Simulation summary

Compound & Space group & Case & Method & Result \\
\hline
CoNiW2As4 & P-3m1 & - & SevenNet-l3i5 (machine-learned potential) & bulk elastic modulus 151 GPa \\
LaLu$_{3}$N$_{2}$Se$_{2}$F$_{2}$ & Cm, monoclinic & -0.5% isotropic strain within the (010) plane & r2SCAN & strain energy per atom 0.423 meV atom⁻¹; mean in-plane stress σ$_{∥}$ (positive = tensile) -0.721 GPa \\